Simulation summary

We ran hybrid DFT (HSE06) on the neutral point defect Snᵢ in SnGe₇Si₄ (space group Pm, #6) (24 atoms/cell) and found that its calculated gap between filled and empty levels is 0.000 eV.